{"formula": "alpha-Al2O3", "case": "F_O–C_O center, charge +1, spin 1, about C1 symmetry, nucleus: F with 2 Al at 1.87 to 1.97 Å, part of the defect, 2.74 Å from the atom with the most spin", "xc": "HSE", "remark": "the ground state is unsure; in a test radical the isotropic part was over 25% off the all-electron value", "principal ¹⁹F hyperfine value (smallest in size) [MHz]": -3.30, "principal ¹⁹F hyperfine value (middle in size) [MHz]": -3.96, "principal ¹⁹F hyperfine value (largest in size) [MHz]": 12.5, "core-polarization part of the isotropic ¹⁹F hyperfine coupling [MHz]": -1.45}